Computed values

r²SCAN gives Mo at the coincidence interface of Ru(0001) with β-Si$_{3}$N$_{4}$(0001) (Ru replaced by a solute atom 0.9 Å from the interface, coverage one solute per 1.58 nm², 25 and 3 surface cells matched, relative rotation 30°, Si$_{3}$N$_{4}$ strained 2.6% and 2.6%) (remark: not checked against measurements; an idealized interface, with no sites tried inside the Si3N4) an energy change on moving the solute from a substitutional site in bulk Ru to the segregation site of -0.46 eV.

r²SCAN gives Mn at the (11-21)[1-100] symmetric tilt grain boundary in hcp Ru (substituting for Ru 3.2 Å from the boundary plane, one solute atom per 0.84 nm²) (remark: this method missed its lab check) an energy change on moving the solute from a substitutional site in bulk Ru to the segregation site of -0.07 eV.